First-principles data

An O atom (neighbours Ga at 1.82 Å (which has 4 O), Zn at 1.92 Å (3 O), Zn at 2.11 Å (6 O), Zn at 2.14 Å (5 O); 5.15 Å from the defect) at an O vacancy holding one H (charge 0; as H on metal; the missing O was bonded to 3 In and 1 Ga; nearest metals Ga at 1.7 Å, In at 2.0 Å, In at 2.3 Å, In at 2.5 Å and Ga at 3.4 Å) in amorphous InGaZnO4 was studied in r²SCAN (remark: not checked against measurements; a learned potential made the glass; this form is never the stable one in HSE06), where its isotropic hyperfine interaction constant of the ¹⁷O nucleus equals -45.5 MHz, its oxygen-17 principal hyperfine parameter A of smallest magnitude equals -34.3 MHz, its ¹⁷O hyperfine tensor eigenvalue of second-largest magnitude equals -34.4 MHz and its largest-magnitude principal component of the oxygen-17 hyperfine interaction equals -67.8 MHz. Within ωB97M-V/SMD//B3LYP-D4, the aqueous cleavage of the Sn-O bond of Sn(OH)3-OGa(OH)2(H2O) (a cluster model of an oxide of In, Ga, Zn or Sn, such as IGZO or ITO) by H2O2 (keeping its O-O bond) (with 3 extra explicit water molecules and 1 M etchant, route where the new group first attaches to the metal) (remark: this method missed its lab check; includes the metal's uptake of water; the metal may hold too few waters; forms with a further bridge, which can be much lower, were left out) is found to have an electronic energy change on forming the reactant complex from the isolated reactants of -137.8 kJ mol⁻¹, an electronic energy of the first transition state (Sn-O bond formation) relative to the separated reactants of -86.5 kJ mol⁻¹, an electronic energy of intermediate I1 (bond retained, non-aqua ligand newly attached to the metal) measured from the separated-reactant limit of -95.9 kJ mol⁻¹, an electronic energy of TS2 (2 H transfers) relative to the separated reactants of -81.9 kJ mol⁻¹, an electronic energy change from separated reactants to the second intermediate, in which the metal has gained a ligand other than water and the bond is still intact of -135.3 kJ mol⁻¹ and an E(TS3) − E(separated reactants) for the step with 2 H transfers of -77.4 kJ mol⁻¹.